compound & space group & system & theory & remark & ΔE$_{sub}$ [eV] \\
\hline
CaLaPd$_4$Ge$_2$ & P$\bar{6}$m2 & point defect $\mathrm{Sn_{Ge}}$, substitution level 1/8 & SG4 & doubtful: it includes the strain energy of another functional's geometry & 0.0 \\
Ti$_3$Pt$_2$Si$_3$ & Cmcm & point defect $\mathrm{Nb_{Ti}}$ (15-fold site), substitution level 1/18 & r2SCAN & - & 0.3 \\
hexagonal gallium(III) sulfide & - & point defect $\mathrm{Au_{Ga}}$ (site 1 of 2), substitution level 1/12 & rVV10 & doubtful: it includes the strain energy of another functional's geometry & 2.9 \\
CaCo$_2$SiP & I4mm & point defect $\mathrm{Fe_{Co}}$, substitution level 1/10 & r2SCAN+rVV10 & - & 0.4 \\
Zr4InN2 & Cmcm & Zn substituting for In, 1 in 4 & PBEsol & doubtful: it relaxed to a cell whose proportions differ from the given one's by over 8% & -0.2 \\
IrO2 & Pa-3 & H substituting for O, 1 in 16 & SevenNet-0 (machine-learned potential) & - & 2.9 \\
YSi$_2$ (yttrium disilicide) & P6/mmm & point defect $\mathrm{Sb_{Si}}$, substitution level 1/24 & r2SCAN & - & 1.2 \\
YRh$_2$Pt & C2/m & point defect $\mathrm{Ag_{Pt}}$ (site 1 of 2), substitution level 1/9 & PBEsol & - & 1.5 \\
TaW$_4$Mo & P2$_1$/m & point defect $\mathrm{Sc_{Ta}}$, substitution level 1/4 & rev-vdW-DF2 & doubtful: it includes the strain energy of another functional's geometry & 0.8 \\
Ba$_2$Se$_3$S & P1 & point defect $\mathrm{P_{Se}}$ (site 2 of 3), substitution level 1/18 & WC & doubtful: it includes the strain energy of another functional's geometry & 1.2 \\
Hf3Zr5N8 & P-1 & O substituting for N (site 2 of 4), 1 in 16 & r2SCAN & - & -1.2 \\
La$_2$Pt$_4$Ga$_3$Si & C222 & point defect $\mathrm{Ge_{Ga}}$ (5-fold site), substitution level 1/9 & optPBE-vdW & doubtful: it includes the strain energy of another functional's geometry & 0.1 \\
VPd$_3$ & Pm$\bar{3}$m & point defect $\mathrm{Cd_{V}}$, substitution level 1/8 & HSE06 & doubtful: it includes the strain energy of another functional's geometry & 0.0 \\
purple plague (AuAl$_2$) & Fm$\bar{3}$m & point defect $\mathrm{Ru_{Au}}$, substitution level 1/8 & BEEF-vdW & doubtful: it includes the strain energy of another functional's geometry & -0.2 \\
Cd3Sn4HgTe8 & C2/m & Pb substituting for Sn (site 1 of 2), 1 in 8 & PBEsol & - & -0.1 \\
In$_8$N$_3$P$_2$As$_3$ & Pm & point defect $\mathrm{Se_{P}}$ (site 2 of 2), substitution level 1/4 & PET-MAD-S 1.6 (machine-learned potential) & - & -0.9 \\
HfTi$_2$Ni$_2$Si$_3$ & Pm & point defect $\mathrm{Mn_{Ni}}$ (5-fold site), substitution level 1/8 & HSE06 & - & 1.8 \\
beta-Y2Si2O7 & C2/m & Mn substituting for Y, 1 in 6 & PBEsol & - & 6.4 \\
BaGa$_4$ & I4/mmm & point defect $\mathrm{La_{Ba}}$, substitution level 1/5 & PET-MAD-S 1.6 (machine-learned potential) & - & -0.3 \\
Sc$_5$Pd$_2$Au & I4/mcm & point defect $\mathrm{Zr_{Sc}}$ (12-fold site), substitution level 1/20 & AM05 & doubtful: it includes the strain energy of another functional's geometry & 0.5 \\
YAg$_7$Al$_5$ & C2 & point defect $\mathrm{Ge_{Al}}$ (next to 6 Ag and 4 Al), substitution level 1/10 & SevenNet-0 (machine-learned potential) & - & 0.5 \\
Sc$_4$RuIr$_3$ & I4/mmm & point defect $\mathrm{Nb_{Sc}}$, substitution level 1/16 & HSE06 & doubtful & 0.6 \\
HfPd$_2$Ag & P4/mmm & point defect $\mathrm{Sc_{Hf}}$, substitution level 1/8 & PBEsol & - & -0.4 \\
famatinite Cu3SbS4 & I-42m & Cd substituting for Sb, 1 in 4 & PET-OMat-S (machine-learned potential) & - & -0.2 \\
Ta$_2$CuS$_4$ & P3m1 & point defect $\mathrm{Br_{S}}$ (site 4 of 4), substitution level 1/16 & r2SCAN+D3(BJ) & - & 1.1 \\
WMoSe$_3$Te & P$\bar{3}$m1 & point defect $\mathrm{I_{Te}}$, substitution level 1/8 & r2SCAN+rVV10 & - & 1.0 \\
ZrTi$_2$NiSi$_4$ & Pm & point defect $\mathrm{Hf_{Zr}}$, substitution level 1/4 & PET-OMat-S (machine-learned potential) & - & 0.2 \\
Zr$_2$AgIn & I4/mmm & point defect $\mathrm{Pb_{In}}$, substitution level 1/8 & HSE06 & - & 0.0 \\
Ag$_2$ZnGeTe$_4$ & I$\bar{4}$ & point defect $\mathrm{Si_{Ge}}$, substitution level 1/4 & SevenNet-l3i5 (machine-learned potential) & - & -0.1 \\
YbBr$_2$ (ytterbium(II) bromide) & Pbcn & point defect $\mathrm{La_{Yb}}$, substitution level 1/8 & SCAN & doubtful: it includes the strain energy of another functional's geometry & 2.1 \\
USi$_3$ (uranium trisilicide) & Pm$\bar{3}$m & point defect $\mathrm{Lu_{U}}$, substitution level 1/8 & PBEsol & - & 0.4 \\
Ga$_2$Se$_2$Te & I4$_1$md & point defect $\mathrm{In_{Ga}}$, substitution level 1/12 & r2SCAN & - & 0.0 \\